crystal & space group & theory & remark & calculated band gap [eV] & observed \\
\hline
LiAg2AlF6 & Fm-3m & HSE06 & - & 4.35 & - \\
rhombohedral MoLiK2Cl6 & R-3m & HSE06 & - & 3.51 & - \\
CoNi9Ga2 & P4/mmm & r2SCAN & - & 0.00 & - \\
monoclinic TmDy2Na3Te6 & C2/m & HSE06 & 4f levels left out & 1.79 & - \\
tetragonal Cr2AcNaO8 & I-4m2 & HSE06 & - & 3.83 & - \\
tetragonal SrSeO4 & I41/a & HSE06 & - & 5.87 & - \\
orthorhombic V2TaTlO8 & Pnma & HSE06 & - & 3.94 & - \\
orthorhombic YSe2 & Immm & HSE06 & - & 0.90 & - \\
orthorhombic Sn3NiSr & Cmmm & r2SCAN & - & 0.00 & Sn3NiSr (I4mm): band gap 0 eV (a metal, no gap) \\
monoclinic ULa2K3Se6 & C2/m & r2SCAN+rVV10 & - & 0.57 & - \\
trigonal Nb3SeCl7 & P3m1 & HSE06 & - & 1.66 & - \\
monoclinic Y2Ba2O5 & C2/m & HSE06 & - & 4.35 & - \\
Na3La2PuTe6 & C2/m & HSE06 & - & 1.95 & - \\
triclinic C8H22Al2F2N2O8P2 & P-1 & HSE06 & - & 7.66 & - \\
trigonal PbSrTeO6 & P-31c & HSE06 & - & 3.33 & - \\
triclinic C3H6F3O3SSe2 & P-1 & r2SCAN+rVV10 & - & 1.50 & - \\